According to DFT-LDA, Si substituting for Ge (site 2 of 4) in Y3Mn2Ge7 (Cmmm) (14.3% Si) has a density of states within about 0.4 eV of the Fermi energy of 0.587 states/eV per atom.
At the DFT (PBEsol) level, Al substituting for Ga in LaRh2GaGe (I4mm) (1 in 5) shows a density of states within about 0.4 eV of the Fermi energy of 0.502 states/eV per atom.
At the DFT (r2SCAN) level, hexagonal Ti₄C₂SSe (#187) shows a density of states within about 0.4 eV of the Fermi energy of 0.312 states/eV per atom.
According to vdW-DF-cx, a neutral Y vacancy in YPd5Ga (P4/mmm) (28-atom cell) has a density of states within about 0.4 eV of the Fermi energy of 0.677 states/eV per atom.
At the GAM level, a ruthenium substitutional on rhodium (Ru_Rh) in monoclinic Sr₂Rh₂Ga₃ (#12) (sublattice concentration 1/8) (remark: doubtful: the cells may differ in a second way, such as a distortion that only some of them made, so their differences needn't come from the stated change) shows a density of states within about 0.4 eV of the Fermi energy of 0.471 states/eV per atom.
At the r2SCAN-L level, Cr2B (I4/mcm) shows a density of states within about 0.4 eV of the Fermi energy of 0.827 states/eV per atom.
According to r2SCAN+SOC, Mg4IrCu (P4/mmm) has a density of states within about 0.4 eV of the Fermi energy of 0.279 states/eV per atom.
At the DFT (PBEsol) level, tetragonal Y₄ZrN₅ (#87) shows a density of states within about 0.4 eV of the Fermi energy of 0.143 states/eV per atom.
At the HSE03 level, trigonal YNi₃AuB (#162) shows a density of states within about 0.4 eV of the Fermi energy of 0.359 states/eV per atom.
According to HSE03, ZrMoSeTe3 (P3m1) has a density of states within about 0.4 eV of the Fermi energy of 0.246 states/eV per atom.
At the DFT (PBEsol) level, monoclinic Hf₃ZrNi₆ (#8) shows a density of states within about 0.4 eV of the Fermi energy of 0.935 states/eV per atom and an excess enthalpy over a mechanical mixture of Cmce Zr₂Ni₃ and Cmce Hf₂Ni₃ of 0.152 meV per atom.
According to r2SCAN+SOC, a neutral platinum monovacancy (V_Pt) (next to 6 Al, 4 Nb and 2 Pt) in orthorhombic NbMoPt₂Al₄ (#25) (supercell of 32 atoms) has a density of states within about 0.4 eV of the Fermi energy of 0.518 states/eV per atom.
At the r2SCAN-L level, ScTa5Nb3 (Imm2) shows a density of states within about 0.4 eV of the Fermi energy of 1.377 states/eV per atom.
At the MS-PBEl level, rhombohedral Pd₆AuSn₁₂ (#148) (remark: doubtful) shows a density of states within about 0.4 eV of the Fermi energy of 0.469 states/eV per atom.
At the DFT (r2SCAN) level, neutral antisite yttrium on the gold sublattice (Y_Au) (8-fold site) in tetragonal Y₅RhAu₄ (#123) (supercell of 40 atoms) shows a density of states within about 0.4 eV of the Fermi energy of 0.669 states/eV per atom.
At the r2SCAN+SOC level, neutral antisite germanium on the rhodium sublattice (Ge_Rh) (site 3 of 3) in orthorhombic Sr₂Rh₅Ge₄ (#69) (supercell of 33 atoms) shows a density of states within about 0.4 eV of the Fermi energy of 0.383 states/eV per atom.
According to DFT (r2SCAN), CaSi2 (I41/amd) has a density of states within about 0.4 eV of the Fermi energy of 0.262 states/eV per atom.
At the DFT (r2SCAN) level, a neutral Zn vacancy in Sc4IrCu2Zn (R-3m) (32-atom cell) shows a density of states within about 0.4 eV of the Fermi energy of 0.654 states/eV per atom.
At the DFT (r2SCAN) level, PdRh4Pt3Ag4 (Cm) shows a density of states within about 0.4 eV of the Fermi energy of 1.196 states/eV per atom and an excess enthalpy over a mechanical mixture of P2/m RhPtAg and P2/m PdRhAg of -3.439 meV per atom.
According to MS1, neutral carbon in an interstitial position (Cᵢ) in orthorhombic Ti₃Pt₂PdZnIn₂ (#38) (supercell of 27 atoms) has a density of states within about 0.4 eV of the Fermi energy of 0.561 states/eV per atom.
At the hybrid DFT (HSE06) level, a bismuth substitutional on tin (Bi_Sn) in hexagonal YZnSn (#194) (sublattice concentration 1/12) shows a density of states within about 0.4 eV of the Fermi energy of 0.185 states/eV per atom.
At the HSEsol level, Bi substituting for Hf in HfTiTe4 (P2/m) (1 in 4) shows a density of states within about 0.4 eV of the Fermi energy of 0.190 states/eV per atom.
At the BEEF-vdW level, trigonal Au₂Ag₇ (#162) (remark: doubtful) shows a density of states within about 0.4 eV of the Fermi energy of 0.289 states/eV per atom.
At the r2SCAN+rVV10+SOC level, a neutral ruthenium monovacancy (V_Ru) (next to 4 Nb and 8 Ru) in tetragonal TaNbRu₅Co (#123) (supercell of 32 atoms) shows a density of states within about 0.4 eV of the Fermi energy of 1.037 states/eV per atom.
According to DFT (PBEsol), a cadmium substitutional on thallium (Cd_Tl) in orthorhombic Li₂Tl (#63) (sublattice concentration 1/12) has a density of states within about 0.4 eV of the Fermi energy of 0.293 states/eV per atom.
According to hybrid DFT (HSE06), a neutral Ni interstitial in Y2Ir3NiAl4 (P-4m2) (30-atom cell) has a density of states within about 0.4 eV of the Fermi energy of 0.405 states/eV per atom.
At the DFT (PBEsol) level, a cadmium substitutional on zinc (Cd_Zn) in trigonal Zr₃IrRhAuZn₃ (#143) (sublattice concentration 1/9) shows a density of states within about 0.4 eV of the Fermi energy of 0.599 states/eV per atom.
According to hybrid DFT (HSE06), hexagonal Zr₃Ti₃GaSb₂ (#189) has a density of states within about 0.4 eV of the Fermi energy of 0.287 states/eV per atom.
According to BEEF-vdW, monoclinic Y₄ScSiTe₅ (#12) has a density of states within about 0.4 eV of the Fermi energy of 0.274 states/eV per atom.
According to r2SCAN+rVV10+SOC, a tin substitutional on bismuth (Sn_Bi) (site 1 of 2) in rhombohedral LiIrBi₂O₆ (#146) (sublattice concentration 1/8) has a density of states within about 0.4 eV of the Fermi energy of 0.329 states/eV per atom.
At the DFT-LDA level, rhombohedral Ca₂Pd₃Au (#166) shows a density of states within about 0.4 eV of the Fermi energy of 0.457 states/eV per atom.
At the HSEsol level, a neutral Y vacancy (next to 3 As, 2 P and 1 S) in Y8As4P3S (R-3m) (32-atom cell) shows a density of states within about 0.4 eV of the Fermi energy of 0.170 states/eV per atom.